Simulation summary

Within r²SCAN+rVV10, a parallel bilayer of H-WTe2 on ZrS2 with its upper layer shifted 1/6 of the cell's long diagonal from AbC CaC stacking (sites lettered from the bottom, anions in capitals, strained to a common lattice, AbC AbA is at 1/3) (remark: not checked against measurements; rough, as the gap is nearly or fully closed) is found to have an energy relative to AbC AbA stacking of 51.06 meV per unit cell, a distance from the top atomic plane of the lower layer to the bottom atomic plane of the upper layer of 3.588 Å and a ΔV (top vacuum − bottom vacuum) of 464.1 mV.